Calculated properties

compound; space group; case; theory; result
Cu; Fm-3m; cleavage through a sheet of Al on Cu sites in the (111) plane, Γ_Al = 6.03 nm⁻² (1 per 3 primitive 2D cells), cell charge q = 0, cleaved between atomic planes spaced by 2.06 Å; DFT (r2SCAN); "rigid separation energy (at a rigid opening of 0.25 Å) 0.279 J/m²; rigid separation energy (at a rigid opening of 0.45 Å) 0.685 J/m²; rigid separation energy (at a rigid opening of 0.65 Å) 1.105 J/m²; rigid separation energy (at a rigid opening of 0.9 Å) 1.567 J/m²; rigid separation energy (at a rigid opening of 1.4 Å) 2.213 J/m²; rigid separation energy (at a rigid opening of 2.2 Å) 2.695 J/m²"
IrAl3; P63/mmc; cleavage on the (11-20) plane, Na3As-type phase, cut through a 2.13 Å interlayer gap, Ir and Al atoms in the outermost plane of each half; DFT (r2SCAN); "rigid separation energy (at a rigid opening of 1.05 Å) 2.114 J/m²; rigid separation energy (at a rigid opening of 1.4 Å) 2.549 J/m²; rigid separation energy (at a rigid opening of 1.9 Å) 2.850 J/m²; rigid separation energy (at a rigid opening of 2.6 Å) 3.025 J/m²; rigid separation energy (at a rigid opening of 3.6 Å) 3.116 J/m²; rigid separation energy (rigidly separated, far apart) 3.146 J/m²"
BeO; P63mc; cleavage on the (10-10) plane, wurtzite, cleaved across the 1.56 Å interlayer spacing, mixed Be/O termination on both faces; DFT (r2SCAN); "rigid separation energy (at a rigid opening of 0.15 Å) 0.241 J/m²; rigid separation energy (at a rigid opening of 0.3 Å) 0.763 J/m²; rigid separation energy (at a rigid opening of 0.4 Å) 1.167 J/m²; rigid separation energy (at a rigid opening of 0.45 Å) 1.371 J/m²; rigid separation energy (at a rigid opening of 0.6 Å) 1.963 J/m²; rigid separation energy (at a rigid opening of 0.8 Å) 2.651 J/m²"
Ru; P63/mmc; cleavage through a sheet of Ta on Ru sites in the (0001) plane, Γ_Ta = 7.9 nm⁻² (1 per 2 primitive 2D cells), cell charge q = 0, cleaved between atomic planes spaced by 2.13 Å; DFT (r2SCAN); "rigid separation energy (at a rigid opening of 0.25 Å) 0.420 J/m²; rigid separation energy (at a rigid opening of 0.45 Å) 1.093 J/m²; rigid separation energy (at a rigid opening of 0.59 Å) 1.619 J/m²; rigid separation energy (at a rigid opening of 0.65 Å) 1.847 J/m²; rigid separation energy (at a rigid opening of 0.9 Å) 2.753 J/m²; rigid separation energy (at a rigid opening of 1.4 Å) 4.154 J/m²"